Computed values

Formula	Space group	Functional	Enthalpy of formation [eV atom⁻¹]	experiment
InCdPt	P4/nmm	r²SCAN	-0.46	-
Sc2NF2	P-3m1	r²SCAN+rVV10	-3.19	-
TaLiN2	P63/mmc	r²SCAN+rVV10	-1.24	-
AgYPo2	P3m1	HSE06	-0.86	-
Rb2TeI2Cl4	I4/mmm	r²SCAN+rVV10	-1.31	-
calcium iodide	P-3m1	r²SCAN+rVV10	-1.85	formation enthalpy = -533.5 kJ/mol (single crystal, 298 K)
Pd2Mg5Ca3	P4/mbm	r²SCAN	-0.38	-
Hf2MgN3	R3m	PBEsol	-1.56	-
Hf3N2S	P63/mmc	r²SCAN+rVV10	-1.88	-
K3PdC2	P-31m	r²SCAN	-0.01	-
MgPbSe2	Pmmn	rev-vdW-DF2	-0.88	-
TiZr4Te4	I4/m	r²SCAN+rVV10	-0.93	-